According to r2SCAN, Sr$_2$LiNS (#123) (in the unit cell of LiCa$_2$NS) has a mean distance to the nearest neighbour of 2.346 Å and a mean distance from the Sr site to its 2 nearest neighbours of 2.378 Å. According to r2SCAN, GaScN$_2$ (#156) has a lowest optical phonon at the zone centre (negative if imaginary) of 150.6 cm⁻¹.